DFT results

crystal, theory, shortest I–Ru bond length between adsorbate and surface [Å], C–H bond length in the adsorbate [Å], carbon–carbon bond length in the adsorbate [Å], C–I bond length in the adsorbate [Å]
CH3CH2I(ads) on Ru(0001), rev-vdW-DF2, 2.69, 1.10, 1.50, 2.28